When orthorhombic RuRb2As2 in Ibam is calculated with r2SCAN meta-GGA, the K0 is 24 GPa.
We ran r2SCAN, for the best-conducting or the mean polarisation on La4BiTe3 in Pm-3m (remark: above a zero of ε1 at 1.43 eV that is too damped to count) and found that its lowest plasmon energy for the most conductive or the average polarisation is 10.35 eV.
We ran r2SCAN meta-GGA on a (111)-oriented monoclinic Lu2Ge2O7 surface in C2/m and found that its surface energy is 1.2 J m⁻².
We ran r2SCAN meta-GGA on the (01-18) surface of Sc2TiB4O in R-3m and found that its surface energy is 2.3 J m⁻².
When tetragonal GeS2 in P4_2/nmc is calculated with TASK, the excess of the minimum direct energy gap over Eg (DFT, TASK functional) is 0.23 eV.
We ran r2SCAN with the gap of HSE06, with independent particles on Zr2CoNiGeSb in I212121 and found that its extinction coefficient k of the film at 365 nm is 3.09 and its Re(ñ) of the film at 365 nm is 3.78.
When Li3SnGe2 in Cmmm is calculated with r2SCAN meta-GGA, the spectral width of the hyperbolic region is 1.08 eV, the C* is 15, the lightness L* is 94, the a* (CIE 1976 L*a*b*) is -3, the CIELAB b* is 15 and the minimum plasma frequency over polarization directions is 6.89 eV.
When hexagonal PdLi in P-6m2 is calculated with r2SCAN meta-GGA, the formation energy per atom is -0.4 eV atom⁻¹.
When orthorhombic Si2CN4 in Aea2 is calculated with r2SCAN meta-GGA, the crystal density is 2.23 g/cm^3, the energy relative to competing phases is 85 meV/atom and the cohesive energy is 5.93 eV atom⁻¹.
We ran r2SCAN+U on CoFeAu2O4 in R-3m and found that its crystal density is 10.17 g/cm^3 and its energy relative to competing phases is 29 meV/atom.
We ran r2SCAN meta-GGA on NaZnBr3 in R-3 and found that its volume is 26 A^3/atom.
When cubic AlAuTi in F-43m (carriers: holes) is calculated with PBEsol, with HSE06's band energies, the hole mobility along the highest-mobility axis (full matrix elements) is 15 cm2/V·s, the μ(m*_DOS/m0)^(3/2) for holes is 290 cm2/V·s, the momentum relaxation time τm for holes is 25 fs, the p-type Seebeck coefficient magnitude predicted by that model for 10¹⁸ carriers/cm³ is 690 μV K⁻¹, the acoustic-phonon share of the inverse hole mobility 1/μh (nearest 5%) is 30 % and the valence-band DOS mass m*_DOS based on HSE06 band energies is 7.31 m0.
When tetragonal Cd2TeS in P-4m2 (carriers: both) is calculated with HSE06 hybrid DFT, the HSE06 electron effective mass along the lightest direction is 0.13 m0, the largest principal electron effective mass (HSE06) is 0.13 m0, the assured m*_DOS,e (HSE06) is 0.12 m0, the electron complexity factor (HSE06) is 0.9, the assured HSE06 conduction-band complexity factor is 0.9 and the minimum vertical separation between the two lowest conduction bands near the CBM (HSE06) is 1.34 eV.
When tetragonal ZrScN2 in P4/mmm is calculated with r2SCAN meta-GGA, the volume is 12 A^3/atom.
When a (001)-oriented chalcopyrite ZnGeSb2 surface is calculated with r2SCAN meta-GGA (remark: may be polar), the surface energy is 0.6 J m⁻².
When hexagonal MgCaB4 in P6/mmm (spin-orbit: if heavy) is calculated with linear response in r2SCAN, the λep is 0.79.